MACE-MPA-0 (machine-learned potential) predicts that hexagonal Co5Fe (11-20) (space group P-6m2) (film 3.7 angstroms in thickness) has a surface energy σ of 2.5 J/m2.
PET-OMat-S (machine-learned potential) gives a neutral Al vacancy in Pt3Al (space group I4/mcm) (32-atom cell, Pt-rich) an E_form of 0.7 eV.